Simulation summary

AlB2-type MgB2, (11-20) slab, 4.6-Å-thick slab by PBE => electron work function 4.29 eV
V3B2 in P4/mbm, no. 127 by PBEsol => density of states N(E) averaged over approximately EF ± 0.2 eV 0.369 states/eV per atom